{"compound": "Cl8 Li3 Ru1", "space_group": "No. 21", "method": "HSE06", "calculated band gap [eV]": 0.90}
{"compound": "Mn1 S1 Se4 Zn4", "space_group": "No. 44", "method": "HSE06", "calculated band gap [eV]": 2.69}
{"compound": "Au1 I6 U1", "space_group": "No. 12", "method": "HSE06", "calculated band gap [eV]": 0.47}
{"compound": "Ag1 Bi2 K5", "space_group": "No. 166", "method": "HSE06", "calculated band gap [eV]": 0.78}
{"compound": "C15H18N4O3", "space_group": "No. 4", "method": "HSE06", "calculated band gap [eV]": 4.36}
{"compound": "Ag3 F1 O1", "space_group": "No. 14", "method": "HSE06", "calculated band gap [eV]": 0.93}
{"compound": "Ge1 Ni1 Ru1 Zn1", "space_group": "No. 216", "method": "HSE06", "calculated band gap [eV]": 0.00}
{"compound": "C12H20MnN6O8S2", "space_group": "No. 12", "method": "HSE06", "calculated band gap [eV]": 2.59}
{"compound": "Ag2 Na2 Np1 Te4", "space_group": "No. 12", "method": "r2SCAN+rVV10", "calculated band gap [eV]": 0.27}
{"compound": "Cl6 In1 K2 Ti1", "space_group": "No. 2", "method": "HSE06", "calculated band gap [eV]": 2.59}
{"compound": "Ca1 O2 Zn1", "space_group": "No. 62", "method": "GW (G₀W₀@r2SCAN)", "calculated band gap [eV]": 4.30}
{"compound": "Ac1 H8 Li1 Mn2", "space_group": "No. 148", "method": "HSE06", "calculated band gap [eV]": 2.32}
{"compound": "K2(AsF6)F2", "space_group": "C2/m", "method": "HSE06", "calculated band gap [eV]": 4.35}
{"compound": "Br4 Mn1 Rb1", "space_group": "No. 15", "method": "HSE06", "calculated band gap [eV]": 0.73}
{"compound": "As2 Bi24 O41", "space_group": "No. 16", "method": "r²SCAN", "calculated band gap [eV]": 2.12}
{"compound": "Ga2 Pd9 Zr1", "space_group": "No. 123", "method": "r²SCAN", "calculated band gap [eV]": 0.00}